First-principles data

## wurtzite ZnS with Cd on 4.17% of the cation sites, stress-free, one quasi-random Zn46Cd2S48 cell
LDA results
remark: the same calculation in HSE06 missed its lab check
calculated band gap (counting any defect levels): 2.11 eV

## parallel bilayer CaCl₂ (CdI₂ prototype) in the laterally shifted AbC BcA stacking, stacking listed bottom to top, anions in uppercase
r²SCAN+rVV10 results
remark: not checked against measurements
calculated band gap: 6.08 eV

## parallel bilayer of Sb2Te3 in AbCaB AbCaB stacking, stacking listed bottom to top, anions in uppercase
optB86b-vdW results
remark: not checked against measurements
calculated band gap: 0.48 eV

## magnesium and titanium co-doped GaN, hexagonal BN-like polymorph with planarity enforced, 8.33% and 8.33% of cation sites respectively, Ga₄₀Mg₄Ti₄N₄₈ SQS supercell, one configuration, coherent with wurtzite (0001) at 0% biaxial strain
HSE06 on r²SCAN+rVV10 geometries results
remark: this method missed its lab check
calculated band gap (counting any defect levels): 2.89 eV

## tetragonal (P42/nmc) HfO2 with La on 12.5% of the cation sites and Mo on 6.25% of the cation sites, stress-free, one quasi-random Hf26La4Mo2O64 cell
HSE06 results
remark: not checked against measurements; the tetragonal cell is distorted, and is tetragonal only on average
calculated band gap (counting any defect levels): 3.90 eV

## perovskite BaTiO3 with 1 Ga for Ti and 1 interstitial H in 8 formula units, lowest arrangement found, stress-free, space group P1
r²SCAN+rVV10 results
remark: not checked against measurements
calculated band gap: 2.51 eV

## Ti:HfO₂ in the antipolar Pbca phase, 6.25 cation% Ti, Hf₃₀Ti₂O₆₄ SQS supercell, one configuration, matched to the polar phase's (001) plane at 0% biaxial strain, own lowest-energy orientation
r²SCAN+rVV10 results
remark: not checked against measurements
calculated band gap (counting any defect levels): 3.43 eV

## t-HfO₂:Tb (P42/nmc) with 18.8% Tb on the cation sublattice and 4.69% charge-compensating V_O on the O sublattice, no applied stress, one SQS realization with cell contents Hf₂₆Tb₆O₆₁
HSE06 results
remark: not checked against measurements; the tetragonal cell is distorted, and is tetragonal only on average; nearer to cubic than to tetragonal; 4f levels left out
calculated band gap (counting any defect levels): 5.85 eV